Computed values

compound, symmetry, method, bulk modulus [GPa]
ordered WS₁.₅Te₀.₅, Imm2, PET-OMat-S+D3(BJ) (machine-learned potential), 53